| Compound | Case | Functional | Remark | Result |
|---|---|---|---|---|
| α-cristobalite SiO2(101) with 4.9 single silanols per nm² | Ti atom (in C9H17N2O3Ti; bonded to 2 N and C, and to O of the surface) of the adsorbed product of the step O-Ti(C5H5)(NMe2)2* + O3 → O-Ti(NMe2)2(C5H5O3)* (earlier: TiCp(NMe2)3 binds at O-H and loses NMe2 as HNMe2), coverage 0.61 per nm² | r²SCAN ΔSCF on r²SCAN+rVV10 geometries | its lab check passed, but had no case like this; its calibration, in a metal, may not carry over; the product may have lower forms; less sure for a transition metal in a compound | Ti 2p3/2 BE (vs. E_vac of the adsorbate-free surface, one-point calibration to experiment) 461.96 eV |
| TiO2(101) (anatase, clean surface) | surface Ti atom (bonded to 5 O, and to Cl of the adsorbate; 0.8 Å below the adsorbate-free surface's top heavy atom) beside intact adsorbed SiMe3Cl, surface concentration Γ = 0.86 nm⁻² | HSE06 ΔSCF on r²SCAN+rVV10 geometries | its lab check passed, but had no case like this; its calibration, in a metal, may not carry over; at best metastable, as a reacted form is lower; less sure for a transition metal in a compound | Ti 2p3/2 BE (vs. E_vac of the adsorbate-free surface, one-point calibration to experiment) 463.59 eV |
| TiN(100) (clean surface) | surface Ti atom (bonded to 5 N, and to C of the adsorbate; 0.1 Å above the adsorbate-free surface's top heavy atom) beside intact adsorbed CH3, surface concentration Γ = 0.86 nm⁻² | RPBE ΔSCF on r²SCAN+rVV10 geometries | its lab check passed, but had no case like this; its calibration, in a metal, may not carry over | binding energy of the Ti 2p3/2 photoemission line (zero at the Fermi level, calibrated using one measured line) 455.06 eV |
| β-Si3N4 (0001) with surface densities of 6.0 nm⁻² for NH2 and 6.0 nm⁻² for NH | Ti atom (bonded to 4 O, and to N of the surface) of intact adsorbed Ti(OMe)4, surface concentration Γ = 0.67 nm⁻² | HSE06 ΔSCF on r²SCAN+rVV10 geometries | its lab check passed, but had no case like this; its calibration, in a metal, may not carry over; less sure, as electrons probably drifted into a level that the hole pulls down; less sure for a transition metal in a compound | Ti 2p3/2 BE (vs. E_vac of the adsorbate-free surface, one-point calibration to experiment) 461.53 eV |
| MgO(100) (clean surface) | Ti atom (bonded to 4 O, and to O of the surface) of intact adsorbed Ti(OiPr)4, surface concentration Γ = 0.57 nm⁻² | PBEsol ΔSCF on r²SCAN+rVV10 geometries | its lab check passed, but had no case like this; its calibration, in a metal, may not carry over; less sure, as electrons probably drifted into a level that the hole pulls down; less sure for a transition metal in a compound | Ti 2p3/2 BE (vs. E_vac of the adsorbate-free surface, one-point calibration to experiment) 461.43 eV |
| clean Ti(0001) | surface Ti atom (bonded to 12 Ti, and to Hf of the adsorbate; 0.6 Å below the adsorbate-free surface's top heavy atom) beside reacted HfCl4 (split into Cl2Hf (on Ti) and 2 × Cl (on Ti)), surface concentration Γ = 0.84 nm⁻² | RPBE ΔSCF on r²SCAN+rVV10 geometries | its lab check passed, but had no case like this; other products may be lower | binding energy of the Ti 2p3/2 photoemission line (zero at the Fermi level, calibrated using one measured line) 453.02 eV; Ti 2p3/2 relative binding energy (substrate line set to zero) -0.72 eV |